{"formula": "ordinary Si-Si bond with an additional hydrogen atom close to the interface between SiO2 and Si0.5Ge0.5(001) coherently strained to Si", "case": "d_int = 1.6 Å (in Si0.5Ge0.5, from interface #1)", "xc": "r2SCAN", "remark": "one site in one model; its depth differs with its charge; not checked against measurements", "binding energy (positive if bound) relative to interstitial H 8.4 Å into the Si0.5Ge0.5, Fermi level at mid-gap of Si0.5Ge0.5 [eV]": 0.24, "binding energy (positive if bound) relative to interstitial H 8.4 Å into the Si0.5Ge0.5, Fermi level at the CBM of Si0.5Ge0.5 [eV]": 0.24}